Computed values

| formula | symmetry | case | functional | surface energy [J/m²] |
|---|---|---|---|---|
| rhombohedral Bi2InTe4 (bismuth indium telluride) | R-3m, no. 166 | (0001) slab | r²SCAN+rVV10 | 0.17 |